{"formula": "B2 RhY (221)", "sg": "Pm3̄m", "xc": "DFT-r2SCAN", "E_vac − EF [eV]": 3.11}
{"formula": "Ni₅Co₃ (012)", "sg": "P2/m", "xc": "DFT-r2SCAN", "E_vac − EF [eV]": 4.98}
{"formula": "AlNi₄Th (041)", "sg": "Cmmm", "case": "without spin polarization", "xc": "DFT-r2SCAN", "E_vac − EF [eV]": 3.83}
{"formula": "Sc6Tl2O", "sg": "Fm-3m", "case": "(311) surface", "xc": "DFT-r2SCAN", "E_vac − EF [eV]": 3.50}
{"formula": "Al₃NiY₃Si₂ (101̄0)", "sg": "P6̄2m", "case": "without spin polarization", "xc": "DFT-r2SCAN", "E_vac − EF [eV]": 2.99}
{"formula": "Y2InGe2", "sg": "P4/mbm", "case": "(100) surface", "xc": "DFT-r2SCAN", "E_vac − EF [eV]": 3.82}
{"formula": "CaErIr2", "sg": "P4/mmm", "case": "(102) surface", "xc": "DFT-r2SCAN", "E_vac − EF [eV]": 3.39}
{"formula": "Ta₃HfN₆ (201̄)", "sg": "P2₁/m", "xc": "DFT-r2SCAN", "E_vac − EF [eV]": 4.00}
{"formula": "Ir₆Er₂B (110)", "sg": "Fm3̄m", "xc": "DFT-PBEsol", "E_vac − EF [eV]": 4.43}
{"formula": "Ta₂ZrB₆ (101̄3)", "sg": "P6/mmm", "xc": "DFT-r2SCAN", "E_vac − EF [eV]": 4.32}
{"formula": "Ti4Ga2N", "sg": "P4/mmm", "case": "(111) surface", "xc": "DFT-r2SCAN", "E_vac − EF [eV]": 3.70}
{"formula": "TaCoSi", "sg": "Pnma", "case": "(013) surface, no spin", "xc": "DFT-PBEsol", "E_vac − EF [eV]": 4.53}